According to r²SCAN, the Mn$_{Co}$ defect in Cu$_{2}$CoRu (P4/mmm) (substituted fraction x = 1/9) (remark: doubtful) has a substitutional energy of -0.6 eV.
According to rev-vdW-DF2, Ca2Pt3InAl4 (P-4m2) has an average DOS within approximately ±0.4 eV of the Fermi level of 0.461 states/eV per atom.
At the LDA level, the (110) surface of NbWGe4 (C2/m) (12.4 Å film) shows an average DOS within approximately ±0.2 eV of the Fermi level of 0.488 states/eV per atom.
According to HSE06, SnGe$_{2}$Si$_{9}$ (Cm) has a calculated maximum gap around the Fermi energy of 0.843 eV and a calculated ε(lowest unoccupied) − ε(highest occupied) of 0.843 eV.
According to r2SCAN+rVV10, CuNi$_{4}$Ta (F$\bar{4}$3m) has an average DOS within approximately ±0.4 eV of the Fermi level of 0.680 states/eV per atom.
At the r²SCAN level, the neutral V$_{Ga}$ defect in GaNbF$_{6}$ (R$\bar{3}$) (supercell size: 32 atoms) (remark: doubtful) shows a total spin magnetic moment of the cell of 1 μB and a largest local spin magnetic moment μ$_{spin}$ of 0.155 μB.
At the PET-OMAD-S (machine-learned potential) level, the neutral In$_{Ga}$ defect (site 2 of 3) in AlGa$_{3}$In$_{3}$Sb$_{7}$ (Cm) (42-atom supercell, referenced to the pure elements) shows a ΔE$_{f}$ of 0.1 eV.
According to SevenNet-l3i5 (machine-learned potential), Ge$_{8}$Se$_{5}$S$_{3}$ (Cm) (remark: doubtful: it includes the strain energy of another functional's geometry) has a ΔH$_{f}$ of -0.2 eV per atom.
According to BEEF-vdW, the As$_{S}$ defect (site 1 of 3) in Pt$_{4}$TiS$_{3}$Se$_{7}$ (P3m1) (substituted fraction x = 1/9) has an average DOS within approximately ±0.4 eV of the Fermi level of 0.255 states/eV per atom.
According to mTASK, W$_{2}$Nb$_{2}$Se$_{7}$Te (P1) has an average DOS within approximately ±0.4 eV of the Fermi level of 0.389 states/eV per atom.
At the r²SCAN level, the neutral V$_{Cd}$ defect (site 2 of 2) in ZnHgCd$_{2}$S$_{4}$ (P1) (supercell size: 32 atoms) shows a calculated maximum gap around the Fermi energy of 1.229 eV and a calculated ε(lowest unoccupied) − ε(highest occupied) of 0.000 eV.
At the PBEsol level, the neutral V$_{O}$ defect (2-fold site) in SnSrP$_{2}$O$_{8}$ (P$\bar{3}$) (36-atom supercell, referenced to the pure elements) shows a ΔE$_{f}$ of 3.7 eV.
According to r2SCAN+rVV10, the (110) facet of NiHfGe (F$\bar{4}$3m) (10.2 Å slab) has a surface formation energy of 2.6 J/m^2.
At the r²SCAN level, the Fe$_{Mo}$ defect (site 2 of 2) in MoN (P6$_{3}$/mmc) (substituted fraction x = 1/16) shows a substitutional energy of 0.9 eV.
According to r²SCAN, Ni$_{3}$PtLa$_{4}$ (Pmm2) has a density of 8.210 g/cm³, a mean nearest-neighbour (NN) spacing of 2.873 Å, an a-axis length of 3.913 Å, a lattice parameter b of 4.424 Å, a unit-cell edge length c of 10.83 Å and a Ni–neighbour distance averaged over the 9 closest atoms of 2.962 Å.
According to PBEsol, SnAuPd$_{6}$ (P$\bar{6}$m2) has a calculated electronic band gap of 0.0 eV.